DFT results

formula  system  method  remark  a_iso (195Pt, atom with the most spin, q = -2) [MHz]
complex of hydrogen with silicon-site platinum close to where Si4O5N2 meets (001)-oriented Si  3.4 Å into the Si from interface 1  DFT-HSE06  one site in one model; this method missed its lab check  36.3